Within r2SCAN+rVV10, TbHg (110)/In₂O₃ (110) is found to have a smallest cross-interface atomic separation of 2.11 Å and an interface dipole of -0.444 eV.
NiSi (001)/trigonal GeO₂ (101̄0) was studied in r2SCAN+rVV10, where its smallest cross-interface atomic separation equals 1.63 Å.
BiTi₈O₇ (010)/PbCl₂ (001) was studied in r2SCAN+rVV10, where its smallest cross-interface atomic separation equals 2.57 Å and its interface dipole equals -0.518 eV.
Pm-3m HoHg(100) on Fm-3m LiF(100) was studied in r2SCAN+rVV10, where its smallest cross-interface atomic separation equals 2.34 Å and its interface dipole equals 2.41 eV.
Within r2SCAN+rVV10, Ti₂AlN (0001)/cubic ZnS (111)B, lattice match 3 is found to have a smallest cross-interface atomic separation of 2.35 Å and an interface dipole of -0.385 eV.
Fd-3m Si(111) on P-3m1 Tm2O2S(0001) was studied in r2SCAN+rVV10, where its smallest cross-interface atomic separation equals 1.73 Å.
KF (100)/La₃TaO₇ (001) was studied in r2SCAN+rVV10, where its smallest cross-interface atomic separation equals 2.15 Å.
Within r2SCAN+rVV10, TbAs (100)/NaBr (100), lattice match 2 is found to have a smallest cross-interface atomic separation of 3.20 Å and an interface dipole of 0.548 eV.